DFT results

Task: estimate the rev-vdW-DF2 result for Ti(CH3)* + H* → Ti* + CH4* on TiN(100) (mixed N/Ti termination) (remark: this method missed its lab check; the saddle is only one stage's, and another may be higher; a lower minimum lies just before the saddle; DFT didn't follow the whole path).
Answer: activation barrier from the separately adsorbed reactants 0.21 eV

Q: What does transition-state theory on r2SCAN+rVV10 give for the etch step *IrF + *F → IrF2(g) (the Ir is an adatom, and takes F from the terrace) on Ir(111) with 1.0 F per nm² on its terrace (1.02 nm² cell) (remark: not checked against measurements; a structure isn't fully relaxed; the products lie above the transition state)?
A: The log10 of the rate constant of crossing the barrier in s⁻¹ (25 °C) is 3.5, the log10 of the rate constant of crossing the barrier in s⁻¹ (250 °C) is 7.4 and the log10 of the rate constant of crossing the barrier in s⁻¹ (600 °C) is 9.5.

Task: estimate the HSE06 result for interstitial oxygen in amorphous indium gallium zinc oxide (In:Ga:Zn = 1:2:1) (where, in charge state 0, a peroxide bond joins an O lying 2.03 Å from Zn and 2.17 Å from In to an O lying 2.18, 2.25 and 2.52 Å from three In atoms) (remark: a learned potential made the glass; not checked against measurements, and a related check on crystals missed; a single hole may be bound too weakly; one site in one model).
Answer: transition level below conduction band (0/-1) 1.18 eV, transition level below conduction band (-1/-2) 1.68 eV, transition level above valence band (0/-1) 1.55 eV and transition level above valence band (-1/-2) 1.05 eV

Task: estimate the r2SCAN-D4//ωB97X-D3(BJ) result for the gas-phase DEA channel Ga(GeH3)Cl2 + e⁻ → GaCl2⁻ + GeH3 (remark: not checked against measurements).
Answer: thermochemical threshold energy at 0 K -0.24 eV